rhombohedral Au6AgSn8 [#148], In_{Sn} (6-fold site), 1 in 16 by WC → DOS within ~0.4 eV of EF 0.395 states/eV per atom
orthorhombic Pt2NiCu5 [#47], neutral Cu_{Pt}, 32-atom cell by mBEEF → DOS within ~0.4 eV of EF 0.742 states/eV per atom
monoclinic Sc4InAlN6 [#10], neutral V_{Sc} (site 1 of 2), 24-atom cell, from the pure elements by SevenNet-l3i5 (machine-learned potential) → E_form 7.26 eV
(110)-oriented tetragonal Ti4RhCo surface [#123], 8.5 Å film by DFT-r2SCAN → vacuum work function 4.16 eV
monoclinic ordered Sr0.75Ca0.25HfO3 [#6], S_{O} (site 2 of 8), 1 in 24 by DFT-r2SCAN → lattice parameter along the a axis 5.728 Å, cell parameter along the b axis 8.387 Å, lattice constant c 5.760 Å, doped-site bond distance d_avg, averaged over the 2 nearest neighbours 2.435 Å, relative change in volume per atom 3.062 %
tetragonal ZrTa2WC4 [#119], neutral V_{Zr}, 32-atom cell by DFT-r2SCAN → mean outward NN displacement Δr around the defect -0.052 Å, maximum host-atom displacement Δr_max 0.221 Å
CoTeMoO6 [P21212] by r2SCAN+rVV10 (remark: not the ground state) → net spin moment 0.33 μ_B/atom
monoclinic ordered Cs3PSe2.5S0.5 [#8] by DFT-PBEsol (remark: doubtful) → directionally averaged hole effective mass (harmonic mean) 1.639 m0
(001)-oriented tetragonal Ti2GeO6 surface [#136], 4.4 Å film by DFT-HSE06 → surface energy σ 2.34 J m-2
triclinic AgAuS2 [#2], Cd_{Ag}, 1 in 9 by DFT-HSE06 → calculated largest energy gap near the Fermi level 0.364 eV
(001)-oriented orthorhombic YScIr surface [#62], 17.1 Å film by vdW-DF3-opt2 → vacuum work function 3.29 eV
monoclinic CrGaF4 [#15], Sn_{Ga}, 1 in 6 by DFT-r2SCAN → net μ_spin per cell 19 Bohr magnetons, maximum atom-resolved spin moment 2.719 Bohr magnetons
trigonal SrMnCr2O8 [#147], Mo_{Cr}, 1 in 6 by CAM-B3LYP (remark: not the ground state) → calculated largest energy gap near the Fermi level 5.308 eV, calculated HOMO-LUMO energy gap ΔEHL 5.308 eV, net μ_spin per cell 15 Bohr magnetons, maximum atom-resolved spin moment 4.261 Bohr magnetons
monoclinic ordered CdS0.2Se0.2Te0.6 [#8] by DFT-PBEsol → minimum optical phonon frequency ω_min at the Γ point (imaginary modes negative) 29.55 1/cm
(001)-oriented orthorhombic Sc3GeS2 surface [#71], 5.6 Å film by DFT-PBEsol → vacuum work function 2.90 eV
(100)-oriented orthorhombic CoPTe surface [#29], 11.6 Å film by GW (G0W0 from r2SCAN) → calculated minimum direct energy gap 0.827 eV